{"compound": "YbPd3B2", "space_group": "P6/mmm", "method": "PBEsol", "remark": "doubtful: two programs disagree under PBEsol", "DOS near E_F (about ±0.2 eV) [states/eV per atom]": 1.940}